Computed values

Compound, Symmetry, System, Functional, Remark, ZPE-uncorrected E_bind(N_i–vacancy) with attraction taken as positive [eV], "Energy released when the vacancy captures an interstitial N atom (positive if exothermic, with r²SCAN zero-point correction) [eV]"
HfB2, P6/mmm, "bound N–vacancy pair, with the vacancy on the B site,, N next to 2 B", RPBE on rescaled r2SCAN geometries, not checked against measurements, 2.71, 2.76
W2C, P-31m, "bound N–vacancy pair, with the vacancy on the W site,, N next to 5 W and 2 C", PBEsol on rescaled r2SCAN geometries, "not checked against measurements; the lowest interstitial has a host atom off its site, which may take a high barrier to reach; in the undisturbed crystal it would dissolve less, bind to vacancies more strongly and perhaps move faster", 0.91, 0.90